Calculated properties

Formula	Space group	Method	Result
Bi2TeSe2	No. 71	r2SCAN+rVV10	Te 5p-band center vs. VBM (occupied states) -1.53 eV; Se 4p PDOS per atom integrated over occupied states 4.5; Se 4p-band center vs. VBM (occupied states) -2.43 eV
PdU2S4	No. 43	r2SCAN	S 3p-band center vs. VBM (occupied states) -3.67 eV
RbTaH2Cl8	No. 2	r2SCAN+rVV10	Cl 3p-band center vs. VBM (occupied states) -1.52 eV
MnGa2Se3S	No. 1	r2SCAN	Se 4p-band center vs. VBM (occupied states) -2.33 eV; S 3p PDOS per atom integrated over occupied states 4.7; S 3p-band center vs. VBM (occupied states) -2.78 eV
Ba2TiVS6	No. 164	r2SCAN	S 3p-band center vs. VBM (occupied states) -2.69 eV
ZnIn2Cl4	No. 4	r2SCAN+rVV10	Cl 3p-band center vs. VBM (occupied states) -2.70 eV
Ca3Ga2Sb4	No. 15	r2SCAN+rVV10	Sb 5p-band center vs. VBM (occupied states) -2.67 eV
TlFeS2	No. 12	r2SCAN	S 3p-band center vs. VBM (occupied states) -2.60 eV
Rb2Ag2USe4	No. 12	r2SCAN+rVV10	U 5f-band center vs. VBM (occupied states) -0.81 eV; Se 4p PDOS per atom integrated over occupied states 4.8; Se 4p-band center vs. VBM (occupied states) -2.70 eV
BaPuCl6	No. 148	r2SCAN+U	Cl 3p-band center vs. VBM (occupied states) -1.28 eV
KTaBr3Cl3	No. 160	r2SCAN+rVV10	Cl 3p-band center vs. VBM (occupied states) -2.45 eV
AcMg3Bi3	R-3	r2SCAN+rVV10	Bi 6p-band center vs. VBM (occupied states) -1.83 eV
Ga2Te5	No. 9	r2SCAN+rVV10	Te 5p-band center vs. VBM (occupied states) -2.57 eV
Tl2PdI2Cl4	No. 12	r2SCAN+rVV10	I 5p-band center vs. VBM (occupied states) -1.99 eV; Cl 3p PDOS per atom integrated over occupied states 5.4; Cl 3p-band center vs. VBM (occupied states) -2.78 eV
Tl2PrSmS4	No. 10	r2SCAN+rVV10	S 3p-band center vs. VBM (occupied states) -2.43 eV
Sr3Ga2Sb4	No. 15	r2SCAN+rVV10	Sb 5p-band center vs. VBM (occupied states) -2.29 eV
AgIn5Se4S4	No. 111	r2SCAN+rVV10	Se 4p-band center vs. VBM (occupied states) -2.48 eV; S 3p PDOS per atom integrated over occupied states 4.6; S 3p-band center vs. VBM (occupied states) -3.42 eV
CuCrZrS4	No. 10	r2SCAN	S 3p-band center vs. VBM (occupied states) -3.66 eV
Rb2SnBr6	No. 87	r2SCAN+rVV10	Br 4p-band center vs. VBM (occupied states) -1.34 eV
RbPtPaS3	Cmcm	r2SCAN+rVV10	Pa 5f-band center vs. VBM (occupied states) -1.91 eV; S 3p PDOS per atom integrated over occupied states 4.5; S 3p-band center vs. VBM (occupied states) -3.86 eV
TlVAsI6	No. 149	r2SCAN+U+rVV10	As 4s-band center vs. VBM (occupied states) -10.53 eV; As 4p PDOS per atom integrated over occupied states 2.7; I 5p PDOS per atom integrated over occupied states 5.2; I 5p-band center vs. VBM (occupied states) -2.14 eV
Cs3NaCe3Te8	No. 166	r2SCAN+rVV10	Te 5s-band center vs. VBM (occupied states) -9.92 eV; Te 5p PDOS per atom integrated over occupied states 4.6; Te 5p-band center vs. VBM (occupied states) -1.41 eV
CsTlPbS2	No. 12	r2SCAN+rVV10	Pb 6s-band center vs. VBM (occupied states) -7.31 eV; Pb 6p PDOS per atom integrated over occupied states 1.7; S 3p PDOS per atom integrated over occupied states 4.8; S 3p-band center vs. VBM (occupied states) -2.02 eV
RbEr2Cu3Se5	Cmcm	r2SCAN	Se 4p-band center vs. VBM (occupied states) -3.25 eV
Na5PaTe5	No. 12	r2SCAN+rVV10	Te 5p-band center vs. VBM (occupied states) -1.39 eV
CsAcGeS4	No. 11	r2SCAN+rVV10	Ge 4s-band center vs. VBM (occupied states) -9.61 eV; Ge 4p PDOS per atom integrated over occupied states 2.2; S 3p PDOS per atom integrated over occupied states 4.7; S 3p-band center vs. VBM (occupied states) -1.66 eV
Y-CsSnI3	-	r2SCAN+rVV10	I 5p-band center vs. VBM (occupied states) -1.89 eV
NaTl2CrBr6	No. 14	r2SCAN+U+rVV10	Br 4p-band center vs. VBM (occupied states) -1.88 eV
Tl2CuSnBr5	No. 36	r2SCAN+rVV10	Sn 5s-band center vs. VBM (occupied states) -6.01 eV; Sn 5p PDOS per atom integrated over occupied states 1.5; Br 4p PDOS per atom integrated over occupied states 5.4; Br 4p-band center vs. VBM (occupied states) -3.34 eV
Ba2MgUSe5	Cmc21	r2SCAN+rVV10	Se 4p-band center vs. VBM (occupied states) -2.42 eV
Pb3Se2I2	C2/m	r2SCAN+rVV10	I 5p-band center vs. VBM (occupied states) -2.19 eV
Cs2ThCl8	No. 12	r2SCAN+rVV10	Cl 3p-band center vs. VBM (occupied states) -1.36 eV